Calculated properties

Calculations on monoclinic AlB$_3$O$_6$ in #15 with r²SCAN+rVV10 yield a bulk elastic modulus of 80 GPa.
With r²SCAN linear response, we obtain for tetragonal Mn$_3$Li$_2$Te$_4$ in #121 (transition: Néel) a molecular-field Néel point from a linear-response calculation of 793 K, a Weiss constant θ from linear-response J$_{ij}$ of -1045 K and a magnon bandwidth from linear-response theory of 139 meV.